Computed values

transition-state theory on PBEsol with r²SCAN+rVV10's prefactor run on isolated Au adatom on Al(111) under 1.5% biaxial tensile strain (remark: not checked against measurements; the prefactor is assumed, and may be tenfold off) finished: single-path rate of place exchange between adatom and surface atom at 25 °C = 27000 s⁻¹, single-path rate of place exchange between adatom and surface atom at 100 °C = 970000 s⁻¹, single-path rate of place exchange between adatom and surface atom at 250 °C = 5.7e+07 s⁻¹, single-path rate of place exchange between adatom and surface atom at 400 °C = 5.5e+08 s⁻¹